{"formula": "IrNiScY", "sg": "F-43m", "xc": "r²SCAN", "energy of formation [eV/atom]": -0.70}
{"formula": "Cu2MgSiTe4", "sg": "I-42m", "xc": "PET-OMAD-S (machine-learned potential)", "energy of formation [eV/atom]": -0.22}